- TaWSe4 (P-6m2): DFT (LDA) DOS within ~0.2 eV of EF 0.441 states/eV per atom